hybrid DFT (HSE06) gives a sheet of CoBr2 in P-3m1 (1 layer) a largest spin moment on one atom of 2.651 μB.
DFT-PBEsol gives vanadium incorporated on the cobalt sublattice in CoPt₃ in No. 221 (sublattice concentration 1/8) (remark: doubtful) a lattice constant a of 3.834 Å, a mean distance from the doped site to its 12 nearest neighbours of 2.706 Å and a change in volume per atom of 0.320 %.
DFT-PBEsol predicts that Sn4SbP2 in R-3m has a computed band gap of 0.0 eV.
hybrid DFT (HSE06) predicts that CuAg3Pb2Te6 in P1 has a density of states within about 0.4 eV of the Fermi level of 0.257 states/eV per atom.